Computed values

Compound, Space group, System, Functional, Remark, Result
BaPdSi, #198, "(001)-oriented surface, 6.6 Å slab", r²SCAN, -, mean distance to the nearest neighbour 2.587 Å; distance between the film's outermost nuclei 5.170 Å; shortest distance between two atoms 2.303 Å
Au₃Pt, #166, "(11-20)-oriented surface, 8.5 Å slab", r²SCAN, -, mean distance to the nearest neighbour 2.745 Å; distance between the film's outermost nuclei 7.103 Å; shortest distance between two atoms 2.606 Å
tellurium (Te), #221, "(311)-oriented surface, 9.5 Å slab", r²SCAN, -, mean distance to the nearest neighbour 2.873 Å; distance between the film's outermost nuclei 8.684 Å; shortest distance between two atoms 2.813 Å
Al₄AsGaP₄, #8, "(010)-oriented surface, 5.8 Å slab", HSE, -, mean distance to the nearest neighbour 2.345 Å; distance between the film's outermost nuclei 4.444 Å; shortest distance between two atoms 2.312 Å
I₂Se₂Zr, #12, "ultrathin sheet, thickness of 4 layers", HSE06+D3, -, mean distance to the nearest neighbour 2.649 Å; height between the outermost atoms 25.88 Å; mean spacing of the layers 7.207 Å
Ni₄Sc₃Y, #166, "(10-10)-oriented surface, 5.1 Å slab", r²SCAN, -, mean distance to the nearest neighbour 2.500 Å; distance between the film's outermost nuclei 4.604 Å; shortest distance between two atoms 2.351 Å
Ba₃Sr, #187, "(11-20)-oriented surface, 8.6 Å slab", r²SCAN, -, mean distance to the nearest neighbour 4.358 Å; distance between the film's outermost nuclei 7.329 Å; shortest distance between two atoms 4.283 Å
VFe2Pt2, -, "(001) film, about 8 Å thick ({110} on the underlying tetragonal axes), with Ir for the outermost Pt", GGA-PBEsol, doubtful, mean distance to the nearest neighbour 2.493 Å; height between the outermost atoms 7.073 Å; distance from a replaced site to the nearest atom of the rest of the film 2.446 Å
chalcopyrite CuGaTe2, I-42d, "(110) surface, 4.2 Å film", GGA-PBEsol, -, mean distance to the nearest neighbour 2.526 Å; distance between the film's outermost nuclei 2.871 Å; shortest distance between two atoms 2.492 Å
AgZn2Ga, R3m, "(11-20) surface, 8.7 Å film", GGA-PBEsol, -, mean distance to the nearest neighbour 2.605 Å; distance between the film's outermost nuclei 7.099 Å; shortest distance between two atoms 2.578 Å
Mg₂NbPd₃, #123, "(110)-oriented surface, 8.2 Å slab", r²SCAN, -, mean distance to the nearest neighbour 2.690 Å; distance between the film's outermost nuclei 6.795 Å; shortest distance between two atoms 2.652 Å
In₂MgRh₃, #65, "(010)-oriented surface, 20.1 Å slab", r²SCAN, -, mean distance to the nearest neighbour 2.717 Å; distance between the film's outermost nuclei 18.31 Å; shortest distance between two atoms 2.654 Å
V5Co, Cmmm, "(010) surface, 6.1 Å film", r²SCAN, -, mean distance to the nearest neighbour 2.460 Å; distance between the film's outermost nuclei 3.970 Å; shortest distance between two atoms 2.448 Å
Mg₇Sn, #139, "(100)-oriented surface, 6.7 Å slab", r²SCAN, -, mean distance to the nearest neighbour 3.041 Å; distance between the film's outermost nuclei 4.695 Å; shortest distance between two atoms 3.001 Å
AlNi₂Pt₆, -, "(001) thin film, ~8 Å thick, indexed on the ordered crystal's axes, outermost Pt replaced by Pd", GGA-PBEsol, -, mean distance to the nearest neighbour 2.570 Å; height between the outermost atoms 6.570 Å; distance from a replaced site to the nearest atom of the rest of the film 2.587 Å
InPd₂U₂, #127, "(100)-oriented surface, 7.5 Å slab", GGA-PBEsol, -, mean distance to the nearest neighbour 2.634 Å; distance between the film's outermost nuclei 6.173 Å; shortest distance between two atoms 2.396 Å
CSi₈Sn, #160, "(11-20)-oriented surface, 3.8 Å slab", GGA-PBEsol, -, mean distance to the nearest neighbour 2.171 Å; distance between the film's outermost nuclei 2.905 Å; shortest distance between two atoms 1.815 Å
S₆Se₄Sn₅, #12, "ultrathin sheet, 1 layer thick", HSE06+D3, -, mean distance to the nearest neighbour 2.591 Å; height between the outermost atoms 3.210 Å; lattice constant a 3.716 Å; lattice constant b 32.11 Å
Ta6Nb, C2/m, "(100) surface, 5.1 Å film", r²SCAN, -, mean distance to the nearest neighbour 2.715 Å; distance between the film's outermost nuclei 3.904 Å; shortest distance between two atoms 2.687 Å
Pt2SnBi, -, "(001) film, about 15 Å thick ({10-10} on the underlying hexagonal axes), with Sb for the outermost Bi", GGA-PBEsol, -, mean distance to the nearest neighbour 2.733 Å; height between the outermost atoms 12.97 Å; distance from a replaced site to the nearest atom of the rest of the film 2.745 Å
half-Heusler MgPdSb, -, "(110)-oriented surface, 6.6 Å slab", r²SCAN, -, mean distance to the nearest neighbour 2.650 Å; distance between the film's outermost nuclei 4.595 Å; shortest distance between two atoms 2.588 Å
CoCu₂, #187, "(11-20)-oriented surface, 3.7 Å slab", r²SCAN, -, mean distance to the nearest neighbour 2.377 Å; distance between the film's outermost nuclei 2.427 Å; shortest distance between two atoms 2.195 Å
Ge₂PtSe₂Te₂, #12, "ultrathin sheet, thickness of 2 layers", HSE06+D3, -, mean distance to the nearest neighbour 2.507 Å; height between the outermost atoms 14.61 Å; mean spacing of the layers 8.383 Å
Pd₂V, -, "(100) thin film, about 12 Å thick, with nickel in place of the outermost palladium", GGA-PBEsol, -, mean distance to the nearest neighbour 2.506 Å; height between the outermost atoms 10.30 Å; distance from a replaced site to the nearest atom of the rest of the film 2.456 Å